We ran DFT-r2SCAN on arsenopyrite-type RuSbS and found that its Ru RMS displacement per axis at 0 K is 0.030 angstrom, its Sb RMS displacement per axis at 0 K is 0.032 angstrom and its S RMS displacement per axis at 0 K is 0.043 angstrom.

We ran HSE06 + SOC on TaO2 in I41/a and found that its σa/τ (undoped, 900 K) is 0.0035 ×10¹⁸ per Ω m s and its undoped electrical conductivity over relaxation time along the c axis at 900 K is 0.0044 ×10¹⁸ per Ω m s.

When Ni3Mo2O8(TeO3) in No. 12 (at a temperature of 300 K) is calculated with r2SCAN+U, the frequency ω at which the normalized cumulative κL reaches 50% is 56 cm^-1 and the frequency ω at which the normalized cumulative κL reaches 90% is 120 cm^-1.

We ran DFT-r2SCAN on quartz-type BPO4 in No. 152 and found that its maximum longitudinal piezoelectric modulus e is 0.14 C m⁻², its maximum longitudinal piezoelectric coefficient d33* is 1.0 pC/N, its maximum piezoelectric strain constant in shear is 2.0 pC/N, its absolute value of the hydrostatic piezoelectric charge coefficient is 0.0 pC/N, its highest longitudinal piezoelectric coefficient g is 20.6 mV m/N and its maximum k_t² is 0.2 %.